According to PET-OMat-S (machine-learned potential), Rh3Y2Zr (P-3m1, trigonal) has a shear modulus (Hill average) of 35.58 GPa, a Young's modulus (Hill average) of 97.22 GPa, an elastic constant C11 of 174.6 GPa, an elastic constant C12 of 101.8 GPa, an elastic constant C13 of 94.72 GPa and an elastic constant C33 of 159.0 GPa.